{"compound": "single Ru adatom on the Ru_0.75Co_0.25 surface alloy on Ru(0001) (alloyed in the top layer only)", "method": "r2SCAN+rVV10", "remark": "this method missed its lab check on metal adatoms; the added element's arrangement is assumed", "adatom adsorption energy, E_ads = E(slab+atom) − E(slab) − E(atom) [eV]": -5.407}
{"compound": "a single Mo adatom on Ta(110) under 1.5% of biaxial compression", "method": "r2SCAN+rVV10", "remark": "this method missed its lab check on metal adatoms", "adatom adsorption energy, E_ads = E(slab+atom) − E(slab) − E(atom) [eV]": -4.880}
{"compound": "Ru on W(110)-supported pseudomorphic bilayer Ag (one adatom)", "method": "r2SCAN+rVV10", "remark": "this method missed its lab check on metal adatoms; the adatom is partly embedded, or the surface buckles under it; probably depends on the cell's size; the added element's arrangement is assumed", "adatom adsorption energy, E_ads = E(slab+atom) − E(slab) − E(atom) [eV]": -2.902}
{"compound": "single adsorbed molybdenum atom on (111)-oriented copper strained 3% in biaxial tension", "method": "RPBE", "remark": "the same calculation in r2SCAN+rVV10 missed its lab check on metal adatoms", "adatom adsorption energy, E_ads = E(slab+atom) − E(slab) − E(atom) [eV]": -1.961}
{"compound": "single Mo adatom on the Mo_0.75Zr_0.25 surface alloy on Mo(110) (alloyed in the top layer only)", "method": "RPBE", "remark": "the same calculation in r2SCAN+rVV10 missed its lab check on metal adatoms; the added element's arrangement is assumed", "adatom adsorption energy, E_ads = E(slab+atom) − E(slab) − E(atom) [eV]": -4.780}
{"compound": "single S atom adsorbed on clean TiN(100)", "method": "rev-vdW-DF2", "remark": "not checked against measurements; the program warned about an electronic state", "adatom adsorption energy, E_ads = E(slab+atom) − E(slab) − E(atom) [eV]": -3.974}
{"compound": "lone molybdenum adatom on a pseudomorphic Ru monolayer film on Rh(111)", "method": "RPBE", "remark": "the same calculation in r2SCAN+rVV10 missed its lab check on metal adatoms; the added element's arrangement is assumed", "adatom adsorption energy, E_ads = E(slab+atom) − E(slab) − E(atom) [eV]": -5.197}
{"compound": "a single Ru adatom on Co(0001) with Ge in a quarter of its top layer", "method": "RPBE", "remark": "the same calculation in r2SCAN+rVV10 missed its lab check on metal adatoms; functionals disagree on its spin; the added element's arrangement is assumed", "adatom adsorption energy, E_ads = E(slab+atom) − E(slab) − E(atom) [eV]": -3.695}
{"compound": "isolated Mo adatom on Al(111)", "method": "r2SCAN+rVV10", "remark": "this method missed its lab check on metal adatoms; functionals disagree on its spin", "adatom adsorption energy, E_ads = E(slab+atom) − E(slab) − E(atom) [eV]": -2.589}